Computed values

Hf2SnSe6 in C2/m, monoclinic (+3.6% shear strain between [010] and [100]) was studied in r2SCAN+rVV10, where its calculated band gap E_g equals 0.53 eV.
Within r2SCAN, Pt4CoNiCu8 in P2/m is found to have a calculated band gap E_g of 0.00 eV.
Cd2Zr3O8 in C2/m, monoclinic (+1.5% biaxial strain in the (010) plane, other dimensions held) was studied in HSE06, where its calculated band gap E_g equals 4.63 eV.
Within GW (G0W0@PBEsol), rocksalt scandium monoselenide in Fm-3m, cubic (-4.5% biaxial strain in the (111) plane) is found to have a calculated band gap E_g of 0.00 eV.
AgCu2Cl4 in P-42m was studied in r2SCAN, where its calculated band gap E_g equals 0.00 eV.
Within HSEsol, AlB2As3 in P63mc is found to have a calculated band gap E_g of 0.79 eV.
ordered Rb2K0.5Na0.5Bi in P-6m2, hexagonal was studied in HSE06, where its calculated band gap E_g equals 0.31 eV.
Within HISS, a 2D slab of WMo2S6 is found to have a calculated band gap E_g of 2.17 eV.
Within r2SCAN, Cu2ZnZrSe3Te in Cm, monoclinic is found to have a calculated band gap E_g of 0.63 eV.
Within r2SCAN0, Ga7AlS8 in P3m1 is found to have a calculated band gap E_g of 3.15 eV.
Within rVV10, C10H12As2O4 in P-1, triclinic is found to have a calculated band gap E_g of 3.71 eV.
Within HSE03, HfTaSe3Te in Pm, monoclinic is found to have a calculated band gap E_g of 0.00 eV.
Within B3PW91, RbCeS2 in R-3m, rhombohedral (remark: doubtful) is found to have a calculated band gap E_g of 2.76 eV.
CrSn2O6 in P42/mnm, tetragonal was studied in HSE06, where its calculated band gap E_g equals 2.13 eV.
Hf2CoIn in P4/mmm (no spin) was studied in PBEsol, where its calculated band gap E_g equals 0.00 eV.
Within r2SCAN-L, HgGa4As4Se in R3m, rhombohedral (+1.2% uniaxial strain along [1-100]) is found to have a calculated band gap E_g of 0.26 eV.